DFT results

## Y3O (No. 167)
r2SCAN meta-GGA results
states at the Fermi level: 0.81 per eV per atom

## PuCsCl14 (No. 5)
r²SCAN+rVV10 results
states at the Fermi level: 0.21 per eV per atom

## AlIrRhSc (No. 216)
r2SCAN meta-GGA results
states at the Fermi level: 0.090 per eV per atom

## Ga5Dy3 (No. 62)
r2SCAN meta-GGA results
states at the Fermi level: 0.46 per eV per atom

## L12 PdCu3 (Pm-3m)
r2SCAN meta-GGA results
states at the Fermi level: 0.37 per eV per atom

## Co7Pd (Fm-3m)
r2SCAN meta-GGA results
states at the Fermi level: 0.78 per eV per atom

## Sc2Zn5Ga (Cmcm)
r2SCAN meta-GGA results
states at the Fermi level: 0.48 per eV per atom

## ReDy2C2 (No. 62)
r2SCAN meta-GGA results
states at the Fermi level: 0.37 per eV per atom

## CaLa (P-3m1)
r2SCAN meta-GGA results
states at the Fermi level: 0.84 per eV per atom

## ScBaSb (No. 139)
r²SCAN+rVV10 results
states at the Fermi level: 0.64 per eV per atom

## Y3As2Se (No. 71)
r2SCAN meta-GGA results
states at the Fermi level: 0.26 per eV per atom

## AlInBa3Si2 (No. 44)
r2SCAN meta-GGA results
states at the Fermi level: 0.39 per eV per atom

## Ni14WNb (No. 123)
r2SCAN meta-GGA results
states at the Fermi level: 0.94 per eV per atom

## Zn2NiLa (No. 160)
r2SCAN meta-GGA results
states at the Fermi level: 0.73 per eV per atom

## SnZnIr2 (No. 139)
r2SCAN meta-GGA results
states at the Fermi level: 0.25 per eV per atom

## Sn3Sc2La3 (No. 193)
r2SCAN meta-GGA results
states at the Fermi level: 0.57 per eV per atom